DFT results

- TiWSi4 in F222: BEEF-vdW heat of formation -0.40 eV per atom
- ScPdCuSn in F-43m: HSE06 heat of formation -0.77 eV per atom
- BaPt2Zn2 in I4/mmm: PET-OMAD-S (machine-learned potential) c44 37.16 GPa, polycrystalline Poisson's ratio ν (Hill average) 0.363, polycrystalline P-wave velocity 3.506 km/s, v_t (polycrystal) 1.626 km/s, Debye temperature from elastic wave velocities 199.9 K
- Ag2TiCl6 in R-3: HSE06 calculated band gap 2.72 eV
- ZrCrAu8 in P4/m: PBEsol c33 207.6 GPa, c44 65.80 GPa, max. atomic spin moment m_s 3.495 μB, polycrystalline Poisson's ratio ν (Hill average) 0.378, polycrystalline P-wave velocity 3.675 km/s, v_t (polycrystal) 1.628 km/s
- CsRbCa2As2 in P4mm: r2SCAN electron band mass 0.25 m_0
- Ag4Al3 in Immm, -1% biaxial strain parallel to (001): LDA N(E) within ~0.2 eV of E_F 0.257 states/eV per atom
- B2 VRu in Pm-3m, +3% (110) biaxial strain, out-of-plane dimension fixed: HSE06 N(E) within ~0.2 eV of E_F 1.199 states/eV per atom, mean carrier speed at the Fermi energy 3.902 10⁵ m/s, E_strain 38.58 meV per atom, average in-plane stress (tensile positive) 14.91 GPa
- Rb2InBiI6 in R3, pressure: 1 GPa: DSH calculated band gap 1.09 eV
- CoNiSn4 in P4/mmm: BEEF-vdW N(E) within ~0.2 eV of E_F 0.507 states/eV per atom
- InAlPSb in Pmc2_1: PET-OMat-S (machine-learned potential) arithmetic mean of the Voigt and Reuss shear moduli 28.51 GPa, VRH Young's modulus 72.52 GPa, polycrystalline Poisson's ratio ν (Hill average) 0.272, hardness (Vickers, empirical estimate) 4.305 GPa, polycrystalline P-wave velocity 4.556 km/s, v_t (polycrystal) 2.549 km/s
- PbGe in Pmm2: PBEsol N(E) within ~0.2 eV of E_F 0.179 states/eV per atom
- BeCN2 in I-4m2: TM electron band mass 0.77 m_0
- Sr2Mg5Ga3 in Amm2: r2SCAN N(E) within ~0.4 eV of E_F 0.481 states/eV per atom, highest phonon frequency at q = 0 for the cell used in the calculation 270.0 cm⁻¹
- Nb2VAu2 in Fmmm: WC calculated band gap 0.00 eV
- TiPtAu2 in Cmcm: HSE06 (remark: doubtful: it includes the strain energy of another functional's geometry) heat of formation -0.46 eV per atom